gaseous WSCl3⁺ (singlet, cation of: trichlorosulfidotungsten) was studied in ωB97X-D3(BJ), where its zero-point vibrational energy equals 0.176 eV, its minimum harmonic frequency ω_min equals 126 cm-1 and its maximum harmonic wavenumber ν̃_max equals 646 cm-1.